Simulation summary

NiScC<sub>2</sub> in Amm2 / r2SCAN / density 4.984 g cm⁻³ / average nearest-neighbor distance ⟨d<sub>NN</sub>⟩ 1.776 Å / lattice constant a 3.289 Å / cell length b 4.436 Å / cell length c 5.831 Å / mean distance d<sub>avg</sub> of the 14 nearest atoms from the Sc site 2.647 Å
CdAlLa<sub>2</sub> in Cmmm / r²SCAN+D4+SOC / V/N 28.7 A^3/atom